Calculated properties

S transport along the Σ11 (113)/[1-10] symmetric tilt grain boundary in face-centred cubic Rh | RPBE (remark: the same calculation in r2SCAN missed its lab check) | migration barrier of the pair of substitutional S and a vacancy on Rh sites (along [1-10]): 1.13 eV | migration barrier of the pair of substitutional S and a vacancy on Rh sites (along [33-2]): 1.50 eV | migration barrier of the S interstitial or interstitialcy (along [1-10]): 1.72 eV | migration barrier of the S interstitial or interstitialcy (along [33-2]): 2.00 eV